- gaseous Fe(CO)3(SMe2), name: tricarbonyl(dimethyl sulfide)iron: G0W0@ωB97X-D3(BJ)//ωB97X-D3(BJ) (remark: not checked against measurements; a ground state's spin is unsure) EB of occupied level 25 (numbered from the HOMO, degenerate levels grouped) 23.8 eV, EB of occupied level 26 (numbered from the HOMO, degenerate levels grouped) 26.0 eV, EB of occupied level 27 (numbered from the HOMO, degenerate levels grouped) 33.9 eV